BN (space group P-6m2) by r²SCAN+rVV10 -> lowest optical phonon frequency at Γ (imaginary shown as negative) 55.06 cm⁻¹
vacancy-ordered double perovskite Cs2SnCl6 (space group Fm-3m) by DFT-PBEsol -> lowest optical phonon frequency at Γ (imaginary shown as negative) 46.31 cm⁻¹, mean electronic dielectric constant ε∞ 2.976, mean long-wavelength refractive index 1.725, birefringence (ne − no) 0.000; vs expt.: refractive index = 1.672 (cubic, at 589 nm)
Hg2SSe (space group P3m1), -3% biaxial strain in the (0001) plane by SevenNet-0 (machine-learned potential) -> lowest optical phonon frequency at Γ (imaginary shown as negative) 16.00 cm⁻¹
Hf6TaC4N3 (space group R3m) by PET-OMat-S (machine-learned potential) -> lowest optical phonon frequency at Γ (imaginary shown as negative) 60.12 cm⁻¹
HfSSe (space group C2/m), pressurized to 6 GPa by PBE+D3(BJ) -> lowest optical phonon frequency at Γ (imaginary shown as negative) 61.94 cm⁻¹
ordered In0.25Ga0.25Al0.5Sb (space group Cm) by DFT-PBE -> lowest optical phonon frequency at Γ (imaginary shown as negative) 38.22 cm⁻¹
ordered Cs0.5K0.5Cl (space group R-3m), +1% isotropic strain within the (0001) plane by DFT-PBEsol -> lowest optical phonon frequency at Γ (imaginary shown as negative) 68.09 cm⁻¹, mean electronic dielectric constant ε∞ 2.461, mean long-wavelength refractive index 1.569, birefringence (ne − no) 0.003
Sr2ScNbO6 (space group Pmm2), with the lattice vectors of Ba2ScNbO6 by DFT-PBEsol -> lowest optical phonon frequency at Γ (imaginary shown as negative) -153.0 cm⁻¹, mean electronic dielectric constant ε∞ 4.897, mean long-wavelength refractive index 2.213
ordered ZrGe0.5Si0.5Te4 (space group Pmmm) by MACE-MPA-0 (machine-learned potential) -> lowest optical phonon frequency at Γ (imaginary shown as negative) -51.15 cm⁻¹
Al3PAs2 (space group P3m1) by DFT-PBEsol -> lowest optical phonon frequency at Γ (imaginary shown as negative) 65.13 cm⁻¹, mean electronic dielectric constant ε∞ 9.107
Ta3Se4 (space group C2/m) by PET-OMat-S (machine-learned potential) -> lowest optical phonon frequency at Γ (imaginary shown as negative) 87.09 cm⁻¹
MnIr6Ni5 (space group P4/mmm) by PET-OMat-S (machine-learned potential) -> lowest optical phonon frequency at Γ (imaginary shown as negative) 46.28 cm⁻¹
ordered Mg0.5Cd0.5Te (space group R3m), with the lattice vectors of MgZnTe2 by DFT-r2SCAN -> lowest optical phonon frequency at Γ (imaginary shown as negative) 22.35 cm⁻¹
Mn6ZnInC2 (space group P4/mmm) by MACE-MPA-0 (machine-learned potential) -> lowest optical phonon frequency at Γ (imaginary shown as negative) 108.6 cm⁻¹
GaAl2PAs2 (space group I-4m2), +3% biaxial strain in the (001) plane by PET-OMAD-S (machine-learned potential) -> lowest optical phonon frequency at Γ (imaginary shown as negative) 80.58 cm⁻¹
LiSrTiH6 (space group F-43m) by PET-OMat-S (machine-learned potential) -> lowest optical phonon frequency at Γ (imaginary shown as negative) 150.9 cm⁻¹